Sr4Au6AlGa in Fmm2 / r²SCAN (remark: doubtful: the cell and its end members may not have kept one structure) / energy of mixing from Sr2Au3Ga and Sr2Au3Al in the Pmm2 structure -0.466 meV/atom